Crystal, System, Method, Remark, "log10 of the net rate per site in s⁻¹ at 150 °C, for this reaction in the absence of competing ones", "log10 of the net rate per site in s⁻¹ at 250 °C, for this reaction in the absence of competing ones", "log10 of the net rate per site in s⁻¹ at 350 °C, for this reaction in the absence of competing ones", "log10 of the net rate per site in s⁻¹ at 450 °C, for this reaction in the absence of competing ones"
amorphous SiO2 with 4.1 OH per nm², "reaction CHO2* + H2 → HCOOH + H* at a full inhibitor layer of HCOOH (bound by HCOOH + OH* → CHO2* + H2O; 4.1 per nm²), 1.45 nm² cell, gas at 10 Pa", transition-state theory on r2SCAN+rVV10, this method missed its lab check on layers' densities and losses; one patch of a glass that a learned potential made; the loss may only thin the layer; the slab has a lower form, -11.0, -8.6, -6.9, -5.8